DFT results

- reaction in which gaseous RhCl3 and Al(N(CH3)2)3 swap ligands to produce gaseous Rh(N(CH3)2)Cl2 and Al(N(CH3)2)2Cl: ωB97X-D3(BJ) (remark: a ground state's spin is unsure) length of the reacting Rh–Cl bond in the first reactant 2.16 Å, Mayer bond index for the Rh-Cl bond that reacts in the first reactant 1.09, Hirshfeld charge of Rh in the first reactant 0.47 e